{"formula": "zinc-blende AlSb", "case": "Sb-site Br, substitution level 1/16", "xc": "DFT-LDA", "remark": "doubtful: the moment doesn't fit the electron count, so bands are partly filled on this k-mesh", "net magnetic moment of the simulation cell (spin only) [Bohr magnetons]": 0.996, "maximum spin magnetic moment on a single atom [Bohr magnetons]": 0.125}
{"formula": "Ni₂AuIn₄", "sg": "R3̄m", "case": "(101̄1) slab, d_slab = 3.6 Å", "xc": "r2SCAN meta-GGA", "average distance from each atom to its closest neighbor [Å]": 2.577, "slab thickness d between the centres of the outermost atoms [Å]": 1.803, "minimum nearest-neighbour distance [Å]": 2.540}
{"formula": "Pb₅SnSeS₅", "sg": "Pm", "xc": "HSE06 hybrid DFT", "calculated E_g [eV]": 0.50}
{"formula": "La₃CuN₃", "sg": "P4/mmm", "xc": "DFT-LDA", "density of states N(E) averaged over approximately E_F ± 0.4 eV [states/eV per atom]": 0.236}
{"formula": "α-cristobalite GeO₂", "sg": "P4₁2₁2", "case": "(100) slab, d_slab = 12.5 Å", "xc": "HSE06 hybrid DFT", "average distance from each atom to its closest neighbor [Å]": 1.740, "slab thickness d between the centres of the outermost atoms [Å]": 9.557, "minimum nearest-neighbour distance [Å]": 1.717}
{"formula": "Si4Sn3Ge", "sg": "P-43m", "xc": "DFT (PBEsol)", "enthalpy of formation [eV/atom]": 0.13}
{"formula": "Bi₄Sb₂Se₄S₂Te₃", "sg": "P1̄", "xc": "r²SCAN-L", "remark": "doubtful: it includes the strain energy of another functional's geometry", "enthalpy of formation [eV/atom]": -0.28}
{"formula": "Ba₂Ag₃GaSn₄", "sg": "P4̄m2", "case": "Ag-site In (4-fold site), substitution level 1/12", "xc": "r2SCAN meta-GGA", "substitutional energy [eV]": -0.36}